Within r2SCAN, KCu3Au2 in P6/mmm is found to have a bulk modulus B of 84 GPa. Within PBEsol, Zr9S2 in P21/c is found to have a net magnetization of 0.0 Bohr magnetons per atom. cubic K3In3Ge12Si8 in Pm-3n, cubic (temperature: 300) was studied in Boltzmann equation in r2SCAN, where its directionally averaged lattice thermal conductivity κL at 300 K from the r2SCAN phonon BTE equals 4.37 W/(m·K), its smallest principal value of the lattice thermal conductivity tensor at 300 K from the Boltzmann transport equation with r²SCAN equals 4.37 W/(m·K), its lattice thermal conductivity anisotropy ratio κ_max/κ_min at 300 K (BTE, r2SCAN) equals 1.00, its r2SCAN average phonon linewidth-to-frequency ratio at 300 K equals 1.1 % and its fraction of the phonon thermal conductivity carried by interband tunneling at 300 K (r2SCAN BTE) equals 4.84 %. Within r2SCANh, K2CdSnTeSeS2 in Cc is found to have a calculated minimum vertical gap between the valence and conduction bands of 1.26 eV, a calculated band-gap energy (incl. SOC) of 1.24 eV, a crystallographic density Dx of 3.76 g/cc and a formation energy ΔEcp relative to the most competing phases of 35 meV atom⁻¹. Within r2SCAN, cubic Mn17Fe12 in I-43m, cubic is found to have a net magnetization of 0.2 Bohr magnetons per atom. CaSc3O2N2 in R-3m was studied in r2SCAN, where its net magnetization equals 0.0 Bohr magnetons per atom. Within Boltzmann equation in r2SCAN+U, tetragonal CaCu2O4 in I4_1/a, tetragonal (temperature: 300, grain: 50) is found to have a directionally averaged κL at 300 K (BTE, r2SCAN+U) of 16.61 W/(m·K), a κ_lat along the lowest-conductivity axis (T = 300 K, BTE, r²SCAN+U) of 14.96 W/(m·K), a ratio of κph along the most conductive direction to that along the least conductive (300 K, Boltzmann equation, r²SCAN+U) of 1.33, a mean relative phonon linewidth at 300 K (BTE, r2SCAN+U) of 0.96 %, a κC/(κP + κC) at T = 300 K (r2SCAN+U phonon BTE) of 1.92 % and an average lattice thermal conductivity at 300 K for a grain size of 50 nm (r2SCAN+U) of 7.8 W/(m·K). cubic BaPtGe in P2_13, cubic was studied in r2SCAN, where its bulk modulus B equals 73 GPa. Within HSE06, trigonal TiO2 in P-31m, trigonal is found to have a net magnetization of 0.0 Bohr magnetons per atom. Within PBEsol, DyScHfRu3 in P4mm is found to have a crystallographic density Dx of 11.23 g/cc and a N(EF) of 0.52 per eV per atom. tetragonal CuAuIn2Te4 in I-4, tetragonal (temperature: 300) was studied in Boltzmann equation in PET-MAD, on a structure that the potential relaxed and DFT didn't, where its phonon ⟨Γ/ω⟩ at 300 K (MLIP, BTE) equals 12.75 %. Within Boltzmann equation in r2SCAN, with Be's mass set to 65.4, tetragonal PaBeCSb in P4/nmm, tetragonal (temperature: 300, mass of: Be, mass: 65.4) is found to have a directionally averaged κL at 300 K from the r2SCAN phonon BTE with one element's mass altered of 6.36 W/(m·K), a r2SCAN Boltzmann-transport lattice thermal conductivity κl along the best-conducting direction at 300 K after mass substitution on one element of 8.92 W/(m·K), a smallest principal component of the lattice thermal conductivity tensor at 300 K from the Boltzmann transport equation with r²SCAN and a modified mass for one element of 1.24 W/(m·K), a lattice thermal conductivity anisotropy κ_max/κ_min at 300 K with one element's mass changed (BTE, r2SCAN) of 7.22, an orientationally averaged lattice thermal conductivity κl at 300 K with monoisotopic elements and mass substitution on one species (Peierls–Boltzmann equation, r2SCAN) of 6.42 W/(m·K) and a mean relative phonon linewidth at 300 K (BTE, r2SCAN, one element's mass changed) of 1.19 %. rhombohedral Ba4Bi2CdZnO12 in R-3m, rhombohedral was studied in r2SCAN+rVV10, where its crystallographic density Dx equals 7.59 g/cc, its formation energy ΔEcp relative to the most competing phases equals 68 meV atom⁻¹, its cohesive energy per atom equals 4.50 eV/atom and its N(EF) equals 0.44 per eV per atom. Within r2SCAN+rVV10, Hf4NbTe4 in I4/m is found to have a net magnetization of 0.0 Bohr magnetons per atom. CaAlB3O7 in Cmme was studied in r2SCAN, where its phonon thermal conductivity κph in the direction where it is highest, from the Boltzmann equation with r2SCAN at 300 K equals 10.96 W/(m·K). Within r2SCAN, rhombohedral Co3RuBe16Al3Si in R3m, rhombohedral is found to have a formation enthalpy of -0.3 eV/atom. monoclinic Sr3Hg3Sb4 in P2/m, monoclinic was studied in HSE06 (remark: without spin-orbit coupling), where its calculated band-gap energy equals 0.0 eV. A (001) slab of orthorhombic FeNi2Pt in Cmcm, orthorhombic was studied in r2SCAN, where its E_vac − EF equals 5.1 eV. Within r2SCAN+rVV10 with the gap of G₀W₀@r2SCAN, with independent particles, rhombohedral PbSnO3 in R-3, rhombohedral (gap: G0W0, wavelength: 193, period: 100, width: 30, height: 150) is found to have an index of refraction of the film at 193 nm of 2.29 and an extinction coefficient κ of the film at a wavelength of 193 nm of 1.17. A (11-21) slab of trigonal Po2Te3 in P3_121, trigonal was studied in r2SCAN+rVV10, where its surface energy γ equals 0.3 J m⁻². Ga4Al2P4S3 in Cmc21 was studied in r2SCANh, where its ε(0) equals 9. Within r2SCAN, a (0001) slab of hexagonal Ba3Ir2O9 in P6_3/mmc, hexagonal is found to have a surface energy γ of 0.3 J m⁻². YTaNb2O6 in Amm2 was studied in r2SCAN, where its crystallographic density Dx equals 7.18 g/cc, its formation energy ΔEcp relative to the most competing phases equals 38 meV atom⁻¹ and its cohesive energy per atom equals 7.19 eV/atom. hexagonal CaHf3B8 in P6/mmm, hexagonal (spin-orbit: if heavy) was studied in the Boltzmann equation for a metal (on r2SCAN's electron-phonon coupling, with PBEsol's spin-orbit correction), where its resistivity due to phonon scattering at 300 K, calculated with the r2SCAN functional and any correction for spin-orbit interaction equals 12.50 μΩ cm, its electrical resistivity due to phonon scattering at 300 K in the direction of highest conductivity (r²SCAN plus any spin-orbit coupling correction) equals 10.30 μΩ cm, its maximum-to-minimum directional resistivity ratio from r2SCAN with any spin-orbit coupling correction equals 2.11, its electron MFP at 300 K (r²SCAN, incl. SOC correction if any) equals 19.0 nm, its τ_Drude (300 K, r2SCAN, SOC-corrected where applicable) equals 24.5 fs and its line resistivity at 8 nm linewidth and 300 K (square cross-section, r2SCAN with any spin-orbit coupling correction) equals 27.5 μΩ cm. Within HSE06, tetragonal Zr3SiO8 in I-42m, tetragonal is found to have a calculated minimum vertical gap between the valence and conduction bands of 5.86 eV. Within r2SCAN, Na4ReO5 in P-1 is found to have a shear elastic modulus of 47 GPa and a Young's modulus E of 116 GPa. tetragonal ZnTlAlSiAs4 in I-4, tetragonal (wavelength: 630, thickness: 600, diameter: 10, bias: 0.5, gap: HSE06, bands: semilocal) was studied in a photodiode's simulation (drift-diffusion, with HSE06's gap and AMSET on r2SCAN's bands), where its photodetector bandwidth equals 51.33 GHz, its QE (λ = 630 nm) equals 92 %, its bandwidth × quantum efficiency equals 47.44 GHz and its J_sat equals 10105.4 A/cm². Within HSE06, orthorhombic SrGd2O4 in Pnma, orthorhombic is found to have a calculated minimum vertical gap between the valence and conduction bands of 5.07 eV and a calculated band-gap energy (incl. SOC) of 5.04 eV. Within PBEsol, tetragonal Y5Co2Bi in I4/mcm, tetragonal is found to have a shear elastic modulus of 15 GPa and a Young's modulus E of 43 GPa. BiMnGaO5 in Pbam (temperature: 300) was studied in Boltzmann equation in the hybrid HSE06 (remark: without scattering by spins), where its orientationally averaged κph at T = 300 K from the BTE with HSE06 force constants equals 3.40 W/(m·K), its phonon thermal conductivity κph in the direction where it is lowest, from the Boltzmann equation with HSE06 at 300 K equals 3.18 W/(m·K) and its max-to-min anisotropy ratio of the phonon thermal conductivity at 300 K from HSE06 BTE calculations equals 1.16. Within r2SCAN+rVV10, a (210) slab of orthorhombic Tl2SmCl5 in Pnma, orthorhombic is found to have a surface energy γ of 0.3 J m⁻². Within r2SCAN, tetragonal Cu14ZnSi4 in I-42d, tetragonal is found to have a net magnetization of 0.0 Bohr magnetons per atom.